DFT results

Task: estimate the HSE06 result for a substitutional gold dopant adjacent to a substitutional germanium dopant in Si (charge +1, spin 1, about Cs symmetry, nucleus: Au with 3 Si at 2.43 Å and 1 Ge at 2.57 Å, part of the defect and with the most spin) (remark: transition-metal guests' couplings missed their lab check; the ground state is unsure; the orbital term is left out, and may be large).
Answer: ¹⁹⁷Au isotropic hyperfine coupling constant -41.0 MHz and ¹⁹⁷Au hyperfine anisotropy parameter (A<sub>∥</sub> − a<sub>iso</sub>)/2 -10.1 MHz